## BeGdRbSe3 in Cmcm
r²SCAN+rVV10 shifted to the HSE06 gap results
onset of direct absorption at 1 per μm: 3.08 eV
calculated onset above band gap: 0.16 eV
onset of direct absorption at 10 per μm: 3.46 eV
direct absorption at 589 nm: 0.00 per μm
efficiency of an ideal solar cell 0.5 μm thick by direct absorption: 3.5 %